DFT results

crystal  system  functional  remark  non-dissociative adsorption energy (negative if bound) [eV]
TiN(100) (clean surface)  tricarbonyl(1,3-cyclohexadiene)ruthenium adsorbed on a full inhibitor layer of ethanol (bound by EtOH → C2H5O* + ½ H2; 6.7 per nm²), less one molecule per cell,, lateral cell area: 1.78 nm²  r²SCAN+rVV10  not checked against measurements  -0.71
amorphous SiO₂ film surface with an areal OH density of 4.1/nm²  bis(ethylcyclopentadienyl)ruthenium adsorbed on a full inhibitor layer of phenylphosphonic acid (bound by PhPO3H2 + OH* → PC6H6O3* + H2O; 3.4 per nm²), less one molecule per cell,, lateral cell area: 1.45 nm²  ωB97M-V//r²SCAN+rVV10  not checked against measurements; one patch of a glass that a learned potential made; the slab has a lower form  -0.99
amorphous HfO2 with 6.7 OH per nm²  trimethylgallium adsorbed on a full inhibitor layer of (dimethylamino)trimethylsilane (bound by SiMe3(NMe2) + H* → SiC3H9* + C2H7N; 2.5 per nm²), 1.19 nm² cell  ωB97M-V//r²SCAN+rVV10  not checked against measurements; one patch of a glass that a learned potential made  -0.91
clean molybdenum (110) surface  Mo(CO)6 adsorbed on a full inhibitor layer of hexanethiol (bound by HexSH → C6H13S* + ½ H2; 5.9 per nm²), lateral cell area: 1.54 nm²  optB88-vdW//r²SCAN+rVV10  not checked against measurements  -0.49